Simulation summary

We ran DFT-PBEsol on GaSb (space group P2/m) and found that its near-Fermi-level density of states (DOS, window half-width ≈ 0.2 eV) is 0.457 states/eV per atom and its ⟨vF⟩ is 10.55 10⁵ m/s.